First-principles data

Compound  Space group  Functional  Result
Ti₃Te  Cmcm  PET-OMAD-S (machine-learned potential)  highest zone-centre vibration of the computed cell 287.5 cm⁻¹
Y₂ZnMg  P4/mmm  PBEsol  calculated band gap 0.00 eV